Computed values

formula & space group & case & theory & remark & result \\
\hline
interstitial O$_2$ molecule in 1:1:2 amorphous In-Ga-Zn oxide (ratio In:Ga:Zn) & - & averaged over void-adjacent sites & r2SCAN meta-GGA & a learned potential made the glass; not checked against measurements, and a related check on crystals missed & effective correlation energy U 0.04 eV \\
bare monoclinic ZrO2(001) & - & ordered monolayer of the alcohol C10H5F17O (R-OH → RO* + H*, R = 1H,1H,2H,2H-perfluorodecyl, H* on a surface anion), 2.48 molecules per nm², 2 per cell & rev-vdW-DF2 & - & number of gauche bonds in the tails 0 per cell; mean number of bonds to the surface 2 per molecule; mean bond length from the molecule's O to the surface's Zr 2.19 Å \\
regular Al-Sn bond near the interface of amorphous Al$_2$O$_3$ on SnO(001) & - & 0.7 Å into the SnO from interface 1, total charge 0, reaction: Al-Sn + HF → Al-F + H-Sn & r2SCAN+rVV10 & one path at one site in one model; may include a change elsewhere in the stack; the end differs between HSE06 and r2SCAN; not checked against measurements & energy of the final state relative to the neutral site alone and HF in the gas -0.47 eV \\
an extra S atom in amorphous Ru50Ta50 & - & mean over cells, without zero-point energy & RPBE on rescaled r2SCAN geometries & not checked against measurements; the chain of hops may not join up in DFT; for H in metallic glasses such barriers are mostly above the measured ones; a learned potential made the glass & activation energy of permeation (per atom, from triplet S2 gas) 0.67 eV; activation energy of diffusion 2.17 eV \\
TiN & Fm$\bar{3}$m & densely packed B-step with triangular microfacets on the Ti termination of the (111) surface, unreconstructed single-layer step, vicinal (331) surface, terrace width 6.0 Å, second most stable edge termination in PBEsol at mid-range chemical potentials, lowest-coordinated atom Ti (CN 2), deficit of 0.33 N atoms per period relative to bulk and terraces & DFT (PBEsol) & such dipoles came out smaller than the few measured ones & step dipole moment per period (positive if it lowers the work function) 0.483 D \\
cubic Y$_2$O$_3$ & Ia$\bar{3}$ & Al-for-Y substitution paired with a F-for-O substitution, defect charge -1, Y site with CN = 6, host d(Y–O) = 2.25–2.33 Å & r2SCAN meta-GGA & such values missed their lab check, which had only other elements & initial-state Y 3d binding-energy shift from the perfect crystal (mean over 2 atoms 3.3 Å from the defect's centre) -0.16 eV; initial-state Y 3d binding-energy shift from the perfect crystal (one atom 3.6 Å from the defect's centre) 0.04 eV; initial-state Y 3d binding-energy shift from the perfect crystal (one atom 3.7 Å from the defect's centre) -0.37 eV; initial-state Y 3d binding-energy shift from the perfect crystal (one atom 4.1 Å from the defect's centre) -0.37 eV; initial-state Y 3d binding-energy shift from the perfect crystal (one atom 4.3 Å from the defect's centre) -0.43 eV; initial-state Y 3d binding-energy shift from the perfect crystal (one atom 4.4 Å from the defect's centre) -0.26 eV \\
oxygen transfer to the surface (WO$_2$Cl$_2$* → WOCl$_2$* + O*) on tetragonal WSi$_2$(112) with Si termination and an initial Si adatom density of 14.5 nm⁻² & - & surface cell area 1.24 nm² & harmonic transition-state theory on RPBE//rev-vdW-DF2 & the saddle has no imaginary mode on a rigid slab; the search may have missed a lower arrangement of the layer; the saddle is mainly another motion than the bond's breaking; may be too fast, as any rise to the separated fragments isn't counted & log10 of the reaction probability per collision from the gas (300 °C) -4.7 \\
Hf(cyclo[CCHCHCHCH])CpCl adsorbed on Hf/N-terminated HfN(100) & - & - & optB88-vdW//rev-vdW-DF2 & the same calculation in rev-vdW-DF2 missed its lab check & formation energy (against Hf(s), CH4(g), HCl(g) and H2(g)) 5.52 eV \\
Ni$_3$Si & Pm$\bar{3}$m & Y-for-Si substitution, Δμ$_i$ ≤ 0 and vacancy E$_f$ ≥ 0 as the only bounds on the rich limits, no limits from other compounds & optB86b-vdW on r2SCAN geometries & not checked against measurements & solution energy (Ni-rich, Y from bulk Y) -0.04 eV; solution energy (Si-rich, Y from bulk Y) 1.77 eV \\
α-cristobalite SiO$_2$(101) with single silanols (one OH per surface Si) at 4.9 per nm² & - & reaction O-Sb(NMe2)2* + H2O + H2O → O-Sb(NMe2)(OH)* + HNMe2 + H2O (co-reactant's ligand exchange; following O-H* + Sb(NMe2)3 → O-Sb(NMe2)2* + HNMe2; the grafted Sb is bonded to one O of the surface), 1.63 nm² surface cell & rev-vdW-DF2//r2SCAN+rVV10 & not checked against measurements & co-adsorption energy of both molecules before reaction (negative if bound) -1.10 eV; reaction energy (from the separated reactants to the separated products) -0.17 eV; reaction energy (from the separated reactants to the separated products, at the best site found) -0.29 eV; reaction energy (from the separated reactants to the adsorbed products, before desorption) -1.08 eV; desorption energy of both gaseous products 0.91 eV \\
non-crystalline HfO$_2$ layer over a non-crystalline InGaZnO$_4$ underlayer & - & O atom (bonded to 1 O at 1.46 Å and 2 Hf at 2.25 to 2.29 Å; bonded to the added O; 1.9 Å into the amorphous HfO2 from the interface) at interstitial O (charge 0; 0.5 Å into the amorphous HfO2 from the interface) in a stack & r2SCAN ΔSCF on HSE06 geometries & atoms' shifts narrowly missed their lab check; one small model of the interface & core-level O 1s binding-energy shift (relative to the mean line inside the amorphous HfO2 without the defect) 2.49 eV \\
Zr-site Ti in amorphous Cu$_{50}$Zr$_{50}$ & - & avg. over sites & r2SCAN meta-GGA & this method missed its lab check; a learned potential made the glass; the electronic state varies in some hops; only 1 site gave a value; sites were chosen for an easy hop of the host's atom & activation energy of the vacancy hop relative to Zr's own (barrier difference less binding) 0.47 eV \\
an O vacancy with added N near the interface of Al2O3 on Ge(001) & - & 0.4 Å into the amorphous Al2O3 from interface 1, the upper (001) face of Ge against Al2O3 & r2SCAN meta-GGA & one site in one model; includes a wider rearrangement of the stack; the carrier is trapped on other atoms nearby; its rebonding leaves an atom further out short of a bond; not checked against measurements & binding energy (positive if bound) relative to a free N atom (charge -1 before and after) 5.82 eV \\
non-crystalline In-Zn oxide of metal composition In:Zn = 2:1 & - & O atom (bonded to 2 In and 1 Zn at 1.93 to 2.14 Å), quenched structure 3, no defects & r2SCAN meta-GGA & such values missed their lab check; a learned potential made the glass & quadrupole coupling C_Q of ¹⁷O 4.95 MHz; field-gradient asymmetry η 0.52 \\
acid hydrolysis of the Si–O bond in the SiO$_2$ cluster model Si(OH)$_3$-OSiH$_3$ by aqueous H$_3$O⁺ & - & 4 extra explicit H2O, [etchant] = 1 M, associative pathway & LC-ωPBE-D3(BJ)/SMD//B3LYP-D4 & this method missed its lab check; probably too high, as the hydronium must stay beside the bond & Gibbs energy barrier at 25 °C (largest rise from the reactants or any minimum reached first) 82.1 kJ/mol; log10 of the Eyring rate per bond in s⁻¹ (25 °C, 1 mol/L of etchant) -1.6 \\
Si3Ge (P-4m2) with Te on 0.521% of the Si sites (1.9×10²⁰ cm⁻³) & - & ordered alloy, periodic array of neutral dopants, site beside 2 Si and 2 Ge, at the undoped r2SCAN lattice, site symmetry mm2 & r2SCAN meta-GGA & not checked against measurements; another form is close in energy, and other methods may prefer it & mean nearest-neighbor distance of Te 2.689 Å; shortest nearest-neighbor distance of Te 2.654 Å; longest nearest-neighbor distance of Te 2.725 Å; displacement of Te from the lattice site 0.00 Å; mean nearest-neighbor distance of the replaced atom in the undoped host 2.379 Å \\